DFT results

crystal  space group  system  theory  remark  result
RuNiCu<sub>3</sub>  I4mm, no. 107  -2.4% biaxial strain in the (110) plane, other dimensions held  r²SCAN  -  average nearest-neighbor distance 2.447 Å; shortest Ni–neighbor distance in the first coordination shell 2.416 Å; maximum first-shell Ni–neighbour separation r<sub>max</sub> 2.496 Å
InGaSe<sub>2</sub>  P3m1, no. 156  -0.75% biaxial strain in the (0001) plane  r2SCAN+D3(BJ)  -  perpendicular strain ε<sub>⊥</sub> along the (0001) normal 0.505 %
MgZn<sub>2</sub>Te<sub>3</sub>  Cm, no. 8  +3% uniaxial strain along [100]  PBEsol0  -  theoretical energy band gap 2.66 eV
HfTa<sub>2</sub>C<sub>3</sub>  I4/mmm, no. 139  +1.6% uniaxial strain along [100]  GGA-PBE  -  density of states N(E) averaged over approximately E<sub>F</sub> ± 0.2 eV 0.296 states/eV per atom; energy difference ΔE with respect to the unstrained lattice 4.059 meV/atom; σ<sub>uniaxial</sub> (tensile > 0) 6.952 GPa
Bi<sub>7</sub>Sb  R3m, no. 160  +1% uniaxial strain along [0001]  BLYP  doubtful: it relaxed to a cell whose proportions differ from the given one's by over 8%  V/N 42.5 Å3/atom
HfSnS4  P3m1  +0.75% shear strain between [1-100] and [11-20]  r2SCAN+D3(BJ)  doubtful  hole conductivity effective mass (directional harmonic mean) 0.933 m₀
MgZnSSe  P3m1  +1.6% uniaxial strain along [0001]  GGA-PBEsol  -  energy difference ΔE with respect to the unstrained lattice 1.461 meV/atom; σ<sub>uniaxial</sub> (tensile > 0) 1.360 GPa
Nb<sub>2</sub>MnFe  P4/mmm, no. 123  -  PET-OMat-S (machine-learned potential)  -  V/N 14.5 Å3/atom
wurtzite GaN  P63mc  +2% uniaxial strain along [1-100], other dimensions held  Stillinger-Weber (force field)  -  wavenumber of the lowest-lying optical phonon at the Brillouin zone centre (negative if imaginary) 170.9 1/cm
LiTaO<sub>3</sub>  C2/c, no. 15  -1% biaxial strain in the (100) plane  MACE-MPA-0 (machine-learned potential)  -  energy difference ΔE with respect to the unstrained lattice 0.975 meV/atom; mean in-plane stress σ<sub>∥</sub> (positive = tensile) -1.288 GPa
CuInHf<sub>2</sub>O<sub>6</sub>  P4/mmm, no. 123  -  GGA-PBE  -  unit cell dimension a 4.051 Å; c 8.212 Å; density 7.778 g/cm3; average nearest-neighbor distance 2.192 Å
Sn4GeS3Te2  R3m  -  r²SCAN  -  V/N 27.1 Å3/atom
stumpflite (PtSb)  -  -  PET-OMAD-S (machine-learned potential)  -  wavenumber of the lowest-lying optical phonon at the Brillouin zone centre (negative if imaginary) 50.81 1/cm
Mg<sub>4</sub>S<sub>2</sub>SeTe  P3m1, no. 156  -1.5% biaxial strain in the (0001) plane  GGA-PBE  without LO-TO splitting  highest phonon wavenumber at q = 0 (without LO–TO splitting) 382 1/cm
MnFePd<sub>3</sub>Ni<sub>3</sub>  P-4m2, no. 115  +0.5% biaxial strain in the (001) plane  PET-OMat-S (machine-learned potential)  -  energy difference ΔE with respect to the unstrained lattice 0.411 meV/atom; mean in-plane stress σ<sub>∥</sub> (positive = tensile) 0.986 GPa
MgCdZn<sub>2</sub>Se<sub>4</sub>  Pm, no. 6  -  rSCAN  doubtful: it includes the strain energy of another functional's geometry  enthalpy of formation -0.95 eV atom⁻¹
Ba2SnTiO6  P4/mmm  +3% shear strain between [100] and [001]  rigid-ion Morse (force field)  -  energy difference ΔE with respect to the unstrained lattice 4.209 meV/atom; tangential stress 3.351 GPa
Cs2PbO3  Cmc21  +2% uniaxial strain along [001], other dimensions held  GGA-PBE  -  energy difference ΔE with respect to the unstrained lattice 2.226 meV/atom; σ<sub>uniaxial</sub> (tensile > 0) 1.627 GPa
Pr<sub>2</sub>Cu<sub>9</sub>Mn<sub>3</sub>P<sub>7</sub>  Pm, no. 6  -  GGA-PBE  4f levels left out  theoretical lowest unoccupied minus highest occupied band energy on the Brillouin-zone sampling grid (can exceed the band gap, 0 if smaller than 0.1 eV) 0.00 eV
Al3GaSe6  R3  -  WC  -  enthalpy of formation -0.79 eV atom⁻¹
Gd<sub>2</sub>SnGe<sub>6</sub>  C2/m, no. 12  -  PBE+U  -  maximum local spin moment 6.930 Bohr magnetons
MnNiAl<sub>2</sub>  P4/mmm, no. 123  -  MACE-MPA-0 (machine-learned potential)  -  V/N 12.6 Å3/atom
NiAs-type AlAs  P63/mmc  -  LDA  -  density of states N(E) averaged over approximately E<sub>F</sub> ± 0.2 eV 0.198 states/eV per atom; avg. Fermi velocity v<sub>F</sub> 6.616 10⁵ m/s; relative energy vs. the wurtzite polymorph 180.8 meV/atom
dolomite-type SrB<sub>2</sub>SnO<sub>6</sub>  R-3, no. 148  -  GGA-PBE  without LO-TO splitting  highest phonon wavenumber at q = 0 (without LO–TO splitting) 1193 1/cm